DFT results

At the r²SCAN on HSE06 geometries level, a cadmium substitutional on germanium in rutile GeO2 (charge 0, spin 1, about D2h symmetry, nucleus: Ge with 6 O at 1.84 to 1.91 Å, 3.48 Å from the atom with the most spin, mean of 4 alike) shows a ⁷³Ge quadrupolar coupling constant of 24.3 MHz and an atomic spin population (Voronoi partitioning) of 0.000 electrons.